Simulation summary

1. amorphous SiO2 film surface with an areal OH density of 4.1/nm², reaction O-[C4H12NSi]* + Ru(EtCp)(dmpd) → O-Ru(EtCp)* + [C4H12NSi]dmpd (Ru(EtCp)(dmpd) = (2,4-dimethylpentadienyl)(ethylcyclopentadienyl)ruthenium) at a full inhibitor layer of bis(dimethylamino)dimethylsilane (bound by SiMe2(NMe2)2 + H* → SiC4H12N* + C2H7N; 2.1 per nm²), less one molecule per cell,, 1.45 nm² periodic slab, gas held at 10 Pa: transition-state theory on r²SCAN+rVV10 (remark: not checked against measurements; from a constrained structure, not a true saddle; one patch of a glass that a learned potential made; the final products' energy is unknown; the reference layer relaxed to a lower form; the slab has a lower form; with estimated vibrations) log10 of the net rate per site in s⁻¹, ignoring competing reactions (150 °C) -35.5, log10 of the net rate per site in s⁻¹, ignoring competing reactions (250 °C) -29.0, log10 of the net rate per site in s⁻¹, ignoring competing reactions (350 °C) -24.6